Calculated properties

Crystal, Space group, Functional, "Band gap of the bands used, in HSE06 with spin-orbit coupling [eV]"
bismuth oxyselenide, I4/mmm, r²SCAN's bands fitted to HSE06's (with spin-orbit coupling), 0.82